Simulation summary

Task: estimate the DFT-r2SCAN result for GaPOS3 in P1 (+1.2% uniaxial strain along [001]) (remark: without LO-TO splitting).
Answer: highest optical phonon frequency at Γ 980 1/cm

Q: What does DFT-HSE06 give for Cu2ZnSiSSe3 in Cm (-0.8% biaxial strain in the (001) plane)?
A: The mean atomic volume is 20.5 Å3/atom.

Q: What does DFT (LDA) give for monoclinic MnReIr₁₀ in C2/m?
A: The near-Fermi-level density of states (DOS, window half-width ≈ 0.4 eV) is 0.876 states/eV per atom, the DOS spin polarization near E_F is 12.65 % and the maximum spin magnetic moment on a single atom is 2.487 Bohr magnetons.

Task: estimate the TASK result for tetragonal Sr₂Ca₂Bi₂S in I4/mmm.
Answer: electron band mass 0.31 m_e

Q: What does DFT-HSE06 give for orthorhombic Ga₂In₂As₃Sb in Fmm2?
A: The calculated band gap is 0.40 eV.

Task: estimate the vdW-DF3-opt2 result for triclinic CdGaAlSeS₂Te in P1.
Answer: hole effective mass m_h* harmonically averaged over directions 0.349 m_e

Q: What does SevenNet-l3i5 (machine-learned potential) give for orthorhombic Cs₂Mn₄Se₃S in Amm2 (remark: not the ground state; doubtful: it relaxed to a cell whose proportions differ from the given one's by over 8%; without LO-TO splitting)?
A: The highest optical phonon frequency at Γ is 239 1/cm.

Q: What does DFT (LDA) give for Zr3Ga in Pmmn?
A: The formation enthalpy is -0.32 eV per atom.

Q: What does DFT-r2SCAN give for NiCu in C2/m?
A: The mean atomic volume is 10.8 Å3/atom.

Q: What does DFT-PBEsol give for tetragonal MoPt₃Al₂ in P4/mmm (constrained to the MoRh₃Al₂ lattice)?
A: The near-Fermi-level density of states (DOS, window half-width ≈ 0.2 eV) is 0.612 states/eV per atom.

Task: estimate the PET-OMat-S+D3(BJ) (machine-learned potential) result for monoclinic scandium dioxide in C2/m (uniaxial strain ∥ [100]: +3%, transverse dimensions constant).
Answer: strain energy per atom 9.660 meV atom⁻¹ and σ (uniaxial, tension positive) 9.507 GPa

Q: What does rSCAN give for trigonal Sc₂PdAl₆ in P-3m1?
A: The near-Fermi-level density of states (DOS, window half-width ≈ 0.2 eV) is 0.460 states/eV per atom.

Q: What does DFT-HSE06 give for triclinic Y₂Se₂S in P-1 (remark: doubtful: it includes the strain energy of another functional's geometry)?
A: The energy relative to the composition-weighted average of Y₂Se₃ and Y₂S₃ in their C2/m forms is -1.538 meV atom⁻¹.

Task: estimate the r²SCAN+D3(BJ) result for hexagonal YHBr₂ in P6₃/mmc (under biaxial strain of +2.4% in the (0001) plane, other dimensions fixed).
Answer: calculated band gap 3.98 eV

Q: What does DFT-PBEsol give for Cu4Si in Cmmm (remark: without LO-TO splitting)?
A: The highest optical phonon frequency at Γ is 378 1/cm.

Task: estimate the SCAN+rVV10 result for monoclinic TaTiC in Cm.
Answer: near-Fermi-level density of states (DOS, window half-width ≈ 0.2 eV) 0.693 states/eV per atom